[harmonic transition-state theory on optB88-vdW//rev-vdW-DF2] reaction MoH2Cp2* + O* → MoH2(Cp)* + cyclo[CH(O)CHCHCHCH]* on Mo(110) (remark: the same calculation in rev-vdW-DF2 missed its lab check on barriers; an adsorbate's ring lies on the surface, and has nearly left its metal): log10 of the forward rate constant in s⁻¹ at 200 °C, per site at unit coverages = -14.1, log10 of the forward rate constant in s⁻¹ at 300 °C, per site at unit coverages = -9.3, log10 of the forward rate constant in s⁻¹ at 400 °C, per site at unit coverages = -6.0
[harmonic transition-state theory on RPBE//rev-vdW-DF2] elementary step Rh(acac)3* → Rh(acac)2* + acac* on Rh(111) with 5.7 CO nm⁻² preadsorbed, 1.57 nm² cell, acac: acetylacetonate (remark: the saddle has no imaginary mode on a rigid slab; DFT didn't follow the whole path; may be too fast, as any rise to the separated fragments isn't counted; the reactant is unbound in this method, so this means little): log10 of the forward rate coefficient in s⁻¹ at 200 °C = 0.4, log10 of the forward rate coefficient in s⁻¹ at 300 °C = 2.7, log10 of the forward rate coefficient in s⁻¹ at 400 °C = 4.3
[harmonic transition-state theory on r²SCAN+rVV10//rev-vdW-DF2] reaction Ni(tmeda)Cl* + Al(C2H5)3Cl* → Ni(tmeda)(C2H5)Cl* + Al(C2H5)2Cl* on Al-terminated Ni2Al3(10-11), tmeda: tetramethylethylenediamine (remark: the same calculation in rev-vdW-DF2 missed its lab check on barriers; the path may rise further; only an estimate, as no saddle converged): log10 of the forward rate constant in s⁻¹ at 200 °C, per site at unit coverages = -0.6, log10 of the forward rate constant in s⁻¹ at 300 °C, per site at unit coverages = 1.5, log10 of the forward rate constant in s⁻¹ at 400 °C, per site at unit coverages = 3.0
[harmonic transition-state theory on optB88-vdW//rev-vdW-DF2] the reaction Al(CH3CH(CH2)CH3)Br2* → AlBr2* + CH3CH(CH2)CH3* on Al-terminated D023-ZrAl3(110) (remark: the same calculation in rev-vdW-DF2 missed its lab check on barriers): log10 of the forward rate coefficient in s⁻¹ at 200 °C = 7.7, log10 of the forward rate coefficient in s⁻¹ at 300 °C = 8.5, log10 of the forward rate coefficient in s⁻¹ at 400 °C = 9.0, log10 of the site-normalized backward rate constant in s⁻¹ at unit coverages, 300 °C = 10.2, log10 of the reactive sticking coefficient at 300 °C = 0.0
[harmonic transition-state theory on rev-vdW-DF2] the reaction Ru(C2H5)Cp(CO)2* + O* → Ru(CH3CH)Cp(CO)2* + OH* on Ru(0001) precovered with 7.5 O per nm², 1.59 nm² cell (remark: this method missed its lab check on clean surfaces' barriers; an adsorbed state may be short-lived; may be too fast, as any rise to the separated fragments isn't counted): log10 of the forward rate constant in s⁻¹ at 200 °C, per site at unit coverages = -2.4, log10 of the forward rate constant in s⁻¹ at 300 °C, per site at unit coverages = 0.2, log10 of the forward rate constant in s⁻¹ at 400 °C, per site at unit coverages = 2.0
[harmonic transition-state theory on r²SCAN+rVV10//rev-vdW-DF2] the reaction cyclo[CCHCHCH(O)CHCH]* → cyclo[CCCHCH(O)CHCH]* + H* on Ir(100) (remark: the same calculation in rev-vdW-DF2 missed its lab check on barriers): log10 of the forward rate coefficient in s⁻¹ at 200 °C = 8.2, log10 of the forward rate coefficient in s⁻¹ at 300 °C = 9.1, log10 of the forward rate coefficient in s⁻¹ at 400 °C = 9.8, log10 of the site-normalized backward rate constant in s⁻¹ at unit coverages, 300 °C = 7.3
[harmonic transition-state theory on rev-vdW-DF2] elementary reaction SiH₃CH₃* → SiH₂CH₃* + H* on the Si-terminated (111) surface of C54-phase TiSi₂ at a preadsorbed Ti coverage of 17.6 nm⁻², periodic surface cell of 1.36 square nanometres (remark: this method missed its lab check on clean surfaces' barriers; the program warned about an electronic state; an adsorbed state may be short-lived; it may split as it lands): log10 of the forward rate coefficient in s⁻¹ at 200 °C = 12.8, log10 of the forward rate coefficient in s⁻¹ at 300 °C = 12.8, log10 of the forward rate coefficient in s⁻¹ at 400 °C = 12.9
[harmonic transition-state theory on optB88-vdW//rev-vdW-DF2] SiHI₃(a) → SiHI₂(a) + I(a) on the Si-terminated (110) face of Mo₅Si₃ (remark: the same calculation in rev-vdW-DF2 missed its lab check on barriers; it probably has a faster way to split; DFT didn't follow the whole path): log10 of the forward rate coefficient in s⁻¹ at 200 °C = 10.9, log10 of the forward rate coefficient in s⁻¹ at 300 °C = 11.2, log10 of the forward rate coefficient in s⁻¹ at 400 °C = 11.4, log10 of the site-normalized backward rate constant in s⁻¹ at unit coverages, 300 °C = -8.5, log10 of the reactive sticking coefficient at 300 °C = 0.0
[harmonic transition-state theory on RPBE//rev-vdW-DF2] *H₂O + *O → 2 *OH over RuAl(110) (Al/Ru-terminated): log10 of the forward rate constant in s⁻¹ at 200 °C, per site at unit coverages = 7.7, log10 of the forward rate constant in s⁻¹ at 300 °C, per site at unit coverages = 8.4, log10 of the forward rate constant in s⁻¹ at 400 °C, per site at unit coverages = 8.9, log10 of the site-normalized backward rate constant in s⁻¹ at unit coverages, 300 °C = 7.9
[harmonic transition-state theory on rev-vdW-DF2] reaction MoCl₄* → MoCl₃* + Cl* on Si-terminated Mo₃Si(110) precovered with 7.4 CH₃ per nm², periodic surface cell of 1.35 square nanometres (remark: this method missed its lab check on clean surfaces' barriers; the layer has a lower arrangement that the search missed; the layer rearranges into a higher form than its reference, and a lower one may exist; may be too fast, as any rise to the separated fragments isn't counted): log10 of the forward rate coefficient in s⁻¹ at 200 °C = -1.5, log10 of the forward rate coefficient in s⁻¹ at 300 °C = 0.3, log10 of the forward rate coefficient in s⁻¹ at 400 °C = 1.6, log10 of the reactive sticking coefficient at 300 °C, neglecting site blocking by the layer = -13.4